According to DFT-r2SCAN, Sn on the As site (SnAs) in α-Rh₂As (1 out of 8) has a cell length a of 5.739 Å, an average of the 8 shortest interatomic distances from the doping site of 2.592 Å and a change in cell volume per atom of 2.284 %.
At the PBE+D3(BJ) level, ordered InSe₀.₆₂₅S₀.₃₇₅ (space group Cm) shows a cell length a of 16.54 Å, a b-axis lattice constant of 3.968 Å, a c of 13.73 Å, a density of 5.242 g/cm³, a mean NN distance of 2.586 Å and a conventional-cell β of 97.61 deg.